DFT results

Within r²SCAN+U, monoclinic Mn2Pd3O8 (C2/m, monoclinic) (at T = 300 K) is found to have an intragranular κ_lat along the a axis (grain size 100 nm) of 4.9 W m-1 K-1, a κL ∥ b (within one 100 nm grain) of 10 W m-1 K-1 and a c-axis κph within one 100 nm crystallite of 11 W m-1 K-1.
Within r²SCAN, tetragonal MgInAlO4 (P4_122, tetragonal) (at T = 600 K) is found to have an intragranular κ_lat along the a axis (grain size 100 nm) of 5.6 W m-1 K-1, a κL ∥ b (within one 100 nm grain) of 5.6 W m-1 K-1 and a c-axis κph within one 100 nm crystallite of 6.0 W m-1 K-1.
perovskite SmScO3 (at T = 600 K) was studied in r²SCAN, where its intragranular κ_lat along the a axis (grain size 100 nm) equals 1.9 W m-1 K-1, its κL ∥ b (within one 100 nm grain) equals 1.8 W m-1 K-1 and its c-axis κph within one 100 nm crystallite equals 2.0 W m-1 K-1.
monoclinic LaCo3O6 (C2/m, monoclinic) (at T = 600 K) was studied in r²SCAN+U, where its intragranular κ_lat along the a axis (grain size 100 nm) equals 17 W m-1 K-1, its κL ∥ b (within one 100 nm grain) equals 14 W m-1 K-1 and its c-axis κph within one 100 nm crystallite equals 4.4 W m-1 K-1.
orthorhombic MgMnSnO4 (Imma, orthorhombic) (at T = 300 K) was studied in r²SCAN+U, where its intragranular κ_lat along the a axis (grain size 100 nm) equals 7.2 W m-1 K-1, its κL ∥ b (within one 100 nm grain) equals 9.2 W m-1 K-1 and its c-axis κph within one 100 nm crystallite equals 6.8 W m-1 K-1.
Within r²SCAN, ZnBeS2 (Pna21) (at 300 K) is found to have an intragranular κ_lat along the a axis (grain size 100 nm) of 5.4 W m-1 K-1, a κL ∥ b (within one 100 nm grain) of 5.8 W m-1 K-1 and a c-axis κph within one 100 nm crystallite of 5.9 W m-1 K-1.
Within r²SCAN, monoclinic Mg3Hf2ZrN6 (C2/m, monoclinic) (at T = 600 K) is found to have an intragranular κ_lat along the a axis (grain size 100 nm) of 4.8 W m-1 K-1, a κL ∥ b (within one 100 nm grain) of 4.6 W m-1 K-1 and a c-axis κph within one 100 nm crystallite of 2.9 W m-1 K-1.
Within r²SCAN+rVV10, monoclinic AuAsO2 (C2, monoclinic) (at T = 600 K) is found to have an intragranular κ_lat along the a axis (grain size 100 nm) of 1.6 W m-1 K-1, a κL ∥ b (within one 100 nm grain) of 0.83 W m-1 K-1 and a c-axis κph within one 100 nm crystallite of 0.62 W m-1 K-1.
Within r²SCAN+U, orthorhombic CrCl2 (Pnnm, orthorhombic) (at T = 300 K) is found to have an intragranular κ_lat along the a axis (grain size 100 nm) of 0.59 W m-1 K-1, a κL ∥ b (within one 100 nm grain) of 0.63 W m-1 K-1 and a c-axis κph within one 100 nm crystallite of 4.5 W m-1 K-1.
rhombohedral In6IrO12 (R-3, rhombohedral) (at T = 600 K) was studied in r²SCAN, where its intragranular κ_lat along the a axis (grain size 100 nm) equals 1.6 W m-1 K-1, its κL ∥ b (within one 100 nm grain) equals 1.6 W m-1 K-1 and its c-axis κph within one 100 nm crystallite equals 2.1 W m-1 K-1.
tetragonal Zn2GeSe4 (I-42m, tetragonal) (at T = 600 K) was studied in r²SCAN, where its intragranular κ_lat along the a axis (grain size 100 nm) equals 1.7 W m-1 K-1, its κL ∥ b (within one 100 nm grain) equals 1.7 W m-1 K-1 and its c-axis κph within one 100 nm crystallite equals 2.9 W m-1 K-1.
trigonal BiPtAlO6 (P-31c, trigonal) (at T = 600 K) was studied in r²SCAN, where its intragranular κ_lat along the a axis (grain size 100 nm) equals 5.5 W m-1 K-1, its κL ∥ b (within one 100 nm grain) equals 5.5 W m-1 K-1 and its c-axis κph within one 100 nm crystallite equals 6.0 W m-1 K-1.
Within r²SCAN+U, NiTi2O2(PO4)2 (P21/c) (at 600 K) is found to have an intragranular κ_lat along the a axis (grain size 100 nm) of 2.9 W m-1 K-1, a κL ∥ b (within one 100 nm grain) of 2.6 W m-1 K-1 and a c-axis κph within one 100 nm crystallite of 2.6 W m-1 K-1.
Within r²SCAN, monoclinic Zr2O(AsO4)2 (C2/m, monoclinic) (at T = 300 K) is found to have an intragranular κ_lat along the a axis (grain size 100 nm) of 2.0 W m-1 K-1, a κL ∥ b (within one 100 nm grain) of 4.3 W m-1 K-1 and a c-axis κph within one 100 nm crystallite of 2.6 W m-1 K-1.
Within r²SCAN, monoclinic LaCuMgSe3 (P2_1/m, monoclinic) (at T = 300 K) is found to have an intragranular κ_lat along the a axis (grain size 100 nm) of 0.92 W m-1 K-1, a κL ∥ b (within one 100 nm grain) of 2.0 W m-1 K-1 and a c-axis κph within one 100 nm crystallite of 1.1 W m-1 K-1.
tetragonal Ga2TeS2 (I4_1md, tetragonal) (at T = 300 K) was studied in r²SCAN+rVV10, where its intragranular κ_lat along the a axis (grain size 100 nm) equals 2.1 W m-1 K-1, its κL ∥ b (within one 100 nm grain) equals 2.1 W m-1 K-1 and its c-axis κph within one 100 nm crystallite equals 1.9 W m-1 K-1.
orthorhombic Ca2MnAs2 (Ibam, orthorhombic) (at T = 600 K) was studied in r²SCAN, where its intragranular κ_lat along the a axis (grain size 100 nm) equals 1.3 W m-1 K-1, its κL ∥ b (within one 100 nm grain) equals 0.93 W m-1 K-1 and its c-axis κph within one 100 nm crystallite equals 1.7 W m-1 K-1.
triclinic MnFeTi2O6 (P1, triclinic) (at T = 300 K) was studied in r²SCAN+U, where its intragranular κ_lat along the a axis (grain size 100 nm) equals 5.1 W m-1 K-1, its κL ∥ b (within one 100 nm grain) equals 5.0 W m-1 K-1 and its c-axis κph within one 100 nm crystallite equals 4.6 W m-1 K-1.
tetragonal La2Hf2O5Te2 (I4/mmm, tetragonal) (at T = 300 K) was studied in r²SCAN+rVV10, where its intragranular κ_lat along the a axis (grain size 100 nm) equals 6.3 W m-1 K-1, its κL ∥ b (within one 100 nm grain) equals 6.3 W m-1 K-1 and its c-axis κph within one 100 nm crystallite equals 1.2 W m-1 K-1.
monoclinic CsLuW2O8 (P2/c, monoclinic) (at T = 300 K) was studied in r²SCAN, where its intragranular κ_lat along the a axis (grain size 100 nm) equals 0.57 W m-1 K-1, its κL ∥ b (within one 100 nm grain) equals 1.6 W m-1 K-1 and its c-axis κph within one 100 nm crystallite equals 2.8 W m-1 K-1.
Within r²SCAN, chalcopyrite BeSiN2 (I-42d, tetragonal) (at T = 300 K) is found to have an intragranular κ_lat along the a axis (grain size 100 nm) of 66 W m-1 K-1, a κL ∥ b (within one 100 nm grain) of 66 W m-1 K-1 and a c-axis κph within one 100 nm crystallite of 74 W m-1 K-1.
rhombohedral La6RhO12 (R-3, rhombohedral) (at T = 300 K) was studied in r²SCAN, where its intragranular κ_lat along the a axis (grain size 100 nm) equals 2.3 W m-1 K-1, its κL ∥ b (within one 100 nm grain) equals 2.3 W m-1 K-1 and its c-axis κph within one 100 nm crystallite equals 2.6 W m-1 K-1.
Within r²SCAN, orthorhombic CuCrGeS4 (Imma, orthorhombic) (at T = 600 K) is found to have an intragranular κ_lat along the a axis (grain size 100 nm) of 2.6 W m-1 K-1, a κL ∥ b (within one 100 nm grain) of 2.5 W m-1 K-1 and a c-axis κph within one 100 nm crystallite of 2.5 W m-1 K-1.
brannerite CdV2O6 (at T = 300 K) was studied in r²SCAN, where its intragranular κ_lat along the a axis (grain size 100 nm) equals 2.3 W m-1 K-1, its κL ∥ b (within one 100 nm grain) equals 6.1 W m-1 K-1 and its c-axis κph within one 100 nm crystallite equals 2.7 W m-1 K-1.